First-principles data

- 3C-SiC (#216), tungsten substituting for silicon, charge +1, 1 unpaired electron, no free-carrier scattering, 1e20 defects/cm³: HSE06 (partly with r2SCAN force constants) + T-matrix and Boltzmann transport (remark: the same calculation in r2SCAN missed its lab check on dopants that give free carriers; the defect's scattering is probably a little low; leaves out scattering by the defect's spin or reorientation; from a small supercell, whose images affect the defect strongly; the force constants are rough) mean phonon-defect scattering rate τ⁻¹ at 2 THz from the force-constant perturbation VK alone 0.35 ns⁻¹, mean phonon-defect scattering rate τ⁻¹ at 3 THz from the force-constant perturbation VK alone 2.1 ns⁻¹, mean phonon-defect scattering rate τ⁻¹ at 4 THz from the force-constant perturbation VK alone 8.8 ns⁻¹, mean phonon-defect scattering rate τ⁻¹ at 6 THz from the force-constant perturbation VK alone 85 ns⁻¹, mean phonon-defect scattering rate τ⁻¹ at 8 THz from the force-constant perturbation VK alone 140 ns⁻¹, mean phonon-defect scattering rate τ⁻¹ at 12 THz from the force-constant perturbation VK alone 58 ns⁻¹
- corundum (Al2O3), hydrogen substituting for oxygen, charge -2, 1 unpaired electron, H relaxed off the site, like an interstitial beside a vacancy, no free-carrier scattering, 1e20 defects/cm³: HSE06 (partly with r2SCAN force constants) + T-matrix and Boltzmann transport (remark: the same calculation in r2SCAN missed its lab check on dopants that give free carriers; the defect's scattering is probably a little low; leaves out scattering by the defect's spin or reorientation) mean phonon-defect scattering rate τ⁻¹ at 2 THz from the force-constant perturbation VK alone 5.5 ns⁻¹, mean phonon-defect scattering rate τ⁻¹ at 3 THz from the force-constant perturbation VK alone 65 ns⁻¹, mean phonon-defect scattering rate τ⁻¹ at 4 THz from the force-constant perturbation VK alone 260 ns⁻¹, mean phonon-defect scattering rate τ⁻¹ at 6 THz from the force-constant perturbation VK alone 220 ns⁻¹, mean phonon-defect scattering rate τ⁻¹ at 8 THz from the force-constant perturbation VK alone 190 ns⁻¹, mean phonon-defect scattering rate τ⁻¹ at 12 THz from the force-constant perturbation VK alone 220 ns⁻¹
- gallium nitride (GaN), chlorine at an interstitial site, charge +1, no free-carrier scattering, 1e20 defects/cm³: r2SCAN + T-matrix and Boltzmann transport (remark: this method missed its lab check on dopants that give free carriers; the defect's scattering is probably a little low) mean phonon-defect scattering rate τ⁻¹ at 1 THz from the force-constant perturbation VK alone 1.7 ns⁻¹, mean phonon-defect scattering rate τ⁻¹ at 1.5 THz from the force-constant perturbation VK alone 18 ns⁻¹, mean phonon-defect scattering rate τ⁻¹ at 2 THz from the force-constant perturbation VK alone 160 ns⁻¹, mean phonon-defect scattering rate τ⁻¹ at 3 THz from the force-constant perturbation VK alone 47 ns⁻¹, mean phonon-defect scattering rate τ⁻¹ at 4 THz from the force-constant perturbation VK alone 72 ns⁻¹, mean phonon-defect scattering rate τ⁻¹ at 6 THz from the force-constant perturbation VK alone 82 ns⁻¹
- zinc-blende GeSi (F-43m), O on Ge's site, ordered model, charge -1, 1 unpaired electron, O relaxed off the site, like an interstitial beside a vacancy, no free-carrier scattering, 1e20 defects/cm³: HSE06 (partly with r2SCAN force constants) + T-matrix and Boltzmann transport (remark: the same calculation in r2SCAN missed its lab check on dopants that give free carriers; leaves out scattering by the defect's spin or reorientation; from a small supercell, whose images affect the defect strongly; the real, disordered material conducts heat much less well) mean phonon-defect scattering rate τ⁻¹ at 0.5 THz from the force-constant perturbation VK alone 0.072 ns⁻¹, mean phonon-defect scattering rate τ⁻¹ at 1 THz from the force-constant perturbation VK alone 1.4 ns⁻¹, mean phonon-defect scattering rate τ⁻¹ at 1.5 THz from the force-constant perturbation VK alone 14 ns⁻¹, mean phonon-defect scattering rate τ⁻¹ at 2 THz from the force-constant perturbation VK alone 170 ns⁻¹, mean phonon-defect scattering rate τ⁻¹ at 3 THz from the force-constant perturbation VK alone 110 ns⁻¹, mean phonon-defect scattering rate τ⁻¹ at 4 THz from the force-constant perturbation VK alone 120 ns⁻¹
- zinc indium gallium oxide (ZnInGaO4) (#160), gadolinium substituting for zinc, ordered model, charge +1, no free-carrier scattering, 1e20 defects/cm³: HSE06 (partly with r2SCAN force constants) + T-matrix and Boltzmann transport (remark: the same calculation in r2SCAN missed its lab check on dopants that give free carriers; the defect's scattering is probably a little low; the real, disordered material conducts heat much less well) mean phonon-defect scattering rate τ⁻¹ at 0.5 THz from the force-constant perturbation VK alone 0.062 ns⁻¹, mean phonon-defect scattering rate τ⁻¹ at 1 THz from the force-constant perturbation VK alone 0.98 ns⁻¹, mean phonon-defect scattering rate τ⁻¹ at 1.5 THz from the force-constant perturbation VK alone 8.5 ns⁻¹, mean phonon-defect scattering rate τ⁻¹ at 2 THz from the force-constant perturbation VK alone 12 ns⁻¹, mean phonon-defect scattering rate τ⁻¹ at 3 THz from the force-constant perturbation VK alone 53 ns⁻¹, mean phonon-defect scattering rate τ⁻¹ at 4 THz from the force-constant perturbation VK alone 23 ns⁻¹
- MgO (Fm-3m), Cr on Mg's site, neutral, 4 unpaired electrons, 1e20 defects/cm³: r2SCAN + T-matrix and Boltzmann transport (remark: this method missed its lab check; leaves out scattering by the defect's spin or reorientation) mean phonon-defect scattering rate τ⁻¹ at 2 THz from the force-constant perturbation VK alone 720 ns⁻¹, mean phonon-defect scattering rate τ⁻¹ at 3 THz from the force-constant perturbation VK alone 170 ns⁻¹, mean phonon-defect scattering rate τ⁻¹ at 4 THz from the force-constant perturbation VK alone 100 ns⁻¹, mean phonon-defect scattering rate τ⁻¹ at 6 THz from the force-constant perturbation VK alone 54 ns⁻¹, mean phonon-defect scattering rate τ⁻¹ at 8 THz from the force-constant perturbation VK alone 32 ns⁻¹, mean phonon-defect scattering rate τ⁻¹ at 12 THz from the force-constant perturbation VK alone 72 ns⁻¹
- zinc telluride (ZnTe), tin substituting for zinc, neutral, Sn relaxed off the site, like an interstitial beside a vacancy, 1e20 defects/cm³: r2SCAN + T-matrix and Boltzmann transport (remark: this method missed its lab check) mean phonon-defect scattering rate τ⁻¹ at 0.5 THz from the force-constant perturbation VK alone 0.39 ns⁻¹, mean phonon-defect scattering rate τ⁻¹ at 1 THz from the force-constant perturbation VK alone 15 ns⁻¹, mean phonon-defect scattering rate τ⁻¹ at 1.5 THz from the force-constant perturbation VK alone 75 ns⁻¹, mean phonon-defect scattering rate τ⁻¹ at 2 THz from the force-constant perturbation VK alone 77 ns⁻¹
- monoclinic Ga2O3, iron at an interstitial site, charge +3, 5 unpaired electrons, no free-carrier scattering, 1e20 defects/cm³: PBEsol (partly with r2SCAN force constants) + T-matrix and Boltzmann transport (remark: the same calculation in r2SCAN missed its lab check on dopants that give free carriers; the defect's scattering is probably a little low; leaves out scattering by the defect's spin or reorientation; rough, as a distortion around the defect is nearly unstable) mean phonon-defect scattering rate τ⁻¹ at 1.5 THz from the force-constant perturbation VK alone 33 ns⁻¹, mean phonon-defect scattering rate τ⁻¹ at 2 THz from the force-constant perturbation VK alone 200 ns⁻¹, mean phonon-defect scattering rate τ⁻¹ at 3 THz from the force-constant perturbation VK alone 180 ns⁻¹, mean phonon-defect scattering rate τ⁻¹ at 4 THz from the force-constant perturbation VK alone 160 ns⁻¹, mean phonon-defect scattering rate τ⁻¹ at 6 THz from the force-constant perturbation VK alone 200 ns⁻¹
- zinc-blende AlP (F-43m), La on Al's site, neutral, 1e20 defects/cm³: PBEsol (partly with r2SCAN force constants) + T-matrix and Boltzmann transport (remark: the same calculation in r2SCAN missed its lab check; from a small supercell, whose images affect the defect strongly) mean phonon-defect scattering rate τ⁻¹ at 1 THz from the force-constant perturbation VK alone 3.9 ns⁻¹, mean phonon-defect scattering rate τ⁻¹ at 1.5 THz from the force-constant perturbation VK alone 180 ns⁻¹, mean phonon-defect scattering rate τ⁻¹ at 2 THz from the force-constant perturbation VK alone 170 ns⁻¹, mean phonon-defect scattering rate τ⁻¹ at 3 THz from the force-constant perturbation VK alone 100 ns⁻¹, mean phonon-defect scattering rate τ⁻¹ at 4 THz from the force-constant perturbation VK alone 79 ns⁻¹, mean phonon-defect scattering rate τ⁻¹ at 6 THz from the force-constant perturbation VK alone 53 ns⁻¹